Calculated properties

| Crystal | Symmetry | Theory | Remark | Ratio of bulk to shear moduli (K/G) | Longitudinal acoustic velocity [km/s] | Transverse sound velocity [km/s] | Debye sound velocity vD [km/s] | Debye temperature (ΘD) [K] | Minimum phonon thermal conductivity [W/(m K)] |
|---|---|---|---|---|---|---|---|---|---|
| La₂PtAs (lanthanum platinum arsenide) | Cmcm | r²SCAN+rVV10 | metallic, and in good metals electrons carry most of the heat | 2.79 | 3.72 | 1.83 | 2.06 | 203 | 0.45 |
| Pd₂CuZn₉ intermetallic | P-1 | r²SCAN | metallic, and in good metals electrons carry most of the heat | 4.01 | 4.22 | 1.82 | 2.06 | 256 | 0.76 |
| Sr5Zn2Ga | I4/mcm | r²SCAN | metallic, and in good metals electrons carry most of the heat | 1.70 | 3.37 | 1.94 | 2.15 | 195 | 0.37 |
| Au₅GaSb (gold gallium antimonide) | P4/mmm | r²SCAN | metallic, and in good metals electrons carry most of the heat | 5.72 | 3.07 | 1.16 | 1.31 | 145 | 0.41 |